Computed values

ZnAuInO4 (space group R3m); MACE-MPA-0 (machine-learned potential) (remark: without LO-TO splitting); ω_max(Γ): 569 cm-1
ordered Hf0.5Ti0.5O2 (space group I4_1/amd); PBE; V/N: 12.2 Å³ per atom
Hf2GeSiTe8 (space group Pmmm); PBE; V/N: 31.7 Å³ per atom
D022 TiAl3; PBEsol; unit-cell edge length a: 3.816 angstrom; cell parameter along the c axis: 8.557 angstrom; calculated density: 3.434 g/cm^3; average nearest-neighbor distance ⟨d_NN⟩: 2.698 angstrom; vs measured: a = 3.849 Å (tetragonal), density = 3.36 g/cm³
HgCdS2 (space group P3m1), on the lattice of HgZnS2; r²SCAN; calculated bandgap energy: 0.55 eV
Al6P5N (space group P31m), -1.2% biaxial strain in the (0001) plane; PET-OMAD-S (machine-learned potential); V/N: 18.0 Å³ per atom
InBr, two-dimensional structure; HSE06; ionization potential: 5.47 eV
PbO (space group Pmn2_1), +0.75% (010) biaxial strain; HSE06@PBE; calculated bandgap energy: 2.61 eV; vs measured: unstrained PbO (phase not stated): band gap = 1.9 eV (298 K)
Al2PCl2Br (space group P2/m); PET-OMat-S+D3(BJ) (machine-learned potential); enthalpy of formation: -1.16 eV atom⁻¹
AgGaSeTe (space group I2_12_12_1); PBEsol; calculated density: 5.913 g/cm^3; average nearest-neighbor distance ⟨d_NN⟩: 2.536 angstrom; unit-cell edge length a: 6.020 angstrom; b: 6.185 angstrom; cell parameter along the c axis: 11.59 angstrom; ⟨d⟩ from the Ag site to its 4 NNs: 2.677 angstrom
antiperovskite Sc3BIn (space group Pm-3m); PBE; DOS near E_F (about ±0.2 eV): 0.957 states/eV per atom; polycrystalline shear modulus in the Voigt-Reuss-Hill approximation: 54.90 GPa; VRH Young's modulus: 133.4 GPa; elastic modulus C11: 160.9 GPa; elastic modulus C12: 36.54 GPa; elastic modulus C44: 50.51 GPa
BiTeCl (space group P6_3mc); PBE+D3(BJ); minimum optical phonon frequency ω_min at the Γ point (imaginary modes negative): 21.38 cm-1